{"formula": "Cu2ZnSiTeS3", "sg": "#8", "case": "evaluated at temperature T = 600 K", "xc": "r2SCAN", "frequency ω at which the normalized cumulative κL reaches 50% [cm-1]": 36, "frequency ω at which the normalized cumulative κL reaches 90% [cm-1]": 60}